Mo2Ru2CP3 (space group P3m1) ((0001) biaxial strain, ε = +2.25%) was studied in DFT (r2SCAN), where its density of states within about 0.2 eV of the Fermi energy equals 0.573 states/eV per atom, its E(ε) − E(0) equals 14.41 meV per atom and its average in-plane stress (tensile positive) equals 7.675 GPa.
Within DFT (PBE), NbNiSi2 (space group I-4m2) (on the lattice of NbNiAl2) is found to have a density of states within about 0.2 eV of the Fermi energy of 0.598 states/eV per atom, an average vF of 3.391 10⁵ m/s and a highest spin moment of any atom of 0.000 μ_B.
Within WC, RuIr2Co (space group C2/m) (+0.8% biaxial strain in the (001) plane) is found to have a density of states within about 0.2 eV of the Fermi energy of 1.174 states/eV per atom, an average vF of 4.138 10⁵ m/s, a spin polarisation of the electronic states near the Fermi level of -8.36 % and a highest spin moment of any atom of 1.219 μ_B.
CeZn5 (space group P6/mmm) was studied in DFT (PBE) (remark: doubtful: the pseudopotential, basis or grid may have caused an error), where its density of states within about 0.2 eV of the Fermi energy equals 0.357 states/eV per atom, its spin polarisation of the electronic states near the Fermi level equals 8.22 % and its highest spin moment of any atom equals 1.018 μ_B.
Within DFT (PBE), NbWCN (space group Pmma) ((001) biaxial strain, ε = -4.5%) is found to have a density of states within about 0.2 eV of the Fermi energy of 0.223 states/eV per atom, an E(ε) − E(0) of 101.5 meV per atom and an average in-plane stress (tensile positive) of -36.38 GPa.
HgSiSb2 (space group R3m) was studied in PBE+D3(BJ), where its density of states within about 0.2 eV of the Fermi energy equals 0.251 states/eV per atom and its average vF equals 9.342 10⁵ m/s.
Cu3Sn (space group P63/mmc) was studied in DFT (PBEsol) (remark: doubtful), where its density of states within about 0.2 eV of the Fermi energy equals 0.289 states/eV per atom.
PbSi4C2Ge3 (space group R3m) ((0001) biaxial strain, ε = +2.4%) was studied in GFN1-xTB (tight binding), where its density of states within about 0.2 eV of the Fermi energy equals 0.215 states/eV per atom.
Within r2SCAN+rVV10, LiGaSSe (space group P3m1) ((0001) biaxial strain, ε = -2%) is found to have a density of states within about 0.2 eV of the Fermi energy of 0.193 states/eV per atom.
Within r2SCAN+rVV10, HfNb4C5 (space group R-3m) is found to have a density of states within about 0.2 eV of the Fermi energy of 0.238 states/eV per atom.
Within DFT (r2SCAN), WTiCSi (space group R3m) is found to have a density of states within about 0.2 eV of the Fermi energy of 0.686 states/eV per atom and an average vF of 3.928 10⁵ m/s.
Au3Ag2In2Sb3 (space group C2/m) (on the lattice of Au3Ag2In2Bi3) was studied in DFT (PBE), where its density of states within about 0.2 eV of the Fermi energy equals 0.454 states/eV per atom.
Within DFT (PBEsol), HfTiVN3 (space group I4mm) ((001) biaxial strain, ε = +1.2%) is found to have a density of states within about 0.2 eV of the Fermi energy of 0.550 states/eV per atom, an E(ε) − E(0) of 6.060 meV per atom and an average in-plane stress (tensile positive) of 8.145 GPa.
Li2InCd (space group Fm-3m) was studied in DFT (PBEsol) (remark: doubtful), where its density of states within about 0.2 eV of the Fermi energy equals 0.281 states/eV per atom and its average vF equals 12.28 10⁵ m/s.
Within DFT (PBE), tetragonal WSi2 (space group I4/mmm) (-1.5% biaxial strain in the (100) plane) is found to have a density of states within about 0.2 eV of the Fermi energy of 0.091 states/eV per atom, an E(ε) − E(0) of 10.33 meV per atom and an average in-plane stress (tensile positive) of -8.178 GPa.
ScBN2 (space group Pmmn) was studied in rev-vdW-DF2, where its density of states within about 0.2 eV of the Fermi energy equals 0.164 states/eV per atom.